First-principles data

We ran MEAM (force field) on CrNi3 (space group P-6m2) and found that its elastic constant C44 is 53.81 GPa, its ν (Hill average) is 0.322, its longitudinal wave velocity of the polycrystalline aggregate is 5.748 km s⁻¹, its vt (polycrystal) is 2.943 km s⁻¹ and its Debye temperature from elastic constants is 438.6 K.

When InAlO3 (space group R3c) is calculated with SevenNet-0 (machine-learned potential), the elastic constant C44 is 71.95 GPa, the maximum zone-centre vibrational frequency of the computational cell is 649.2 cm^-1, the ν (Hill average) is 0.284, the longitudinal wave velocity of the polycrystalline aggregate is 6.722 km s⁻¹, the vt (polycrystal) is 3.692 km s⁻¹ and the Debye temperature from elastic constants is 558.4 K.

When ordered W0.5Mo0.5N (space group P3m1) is calculated with SevenNet-0 (machine-learned potential), the elastic constant C44 is 4.38 GPa.

We ran PET-OMat-S (machine-learned potential) on Cs2Mg2Br3I3 (space group P-6m2) and found that its elastic constant C44 is 0.42 GPa and its ν (Hill average) is 0.367.